{"compound": "the reaction Al(CH3)* + H* → Al* + CH4* on Ru(10-15)", "method": "r²SCAN+rVV10//rev-vdW-DF2", "remark": "this method puts whole depositions too far uphill", "reaction energy (each species adsorbed separately) [eV]": 0.16}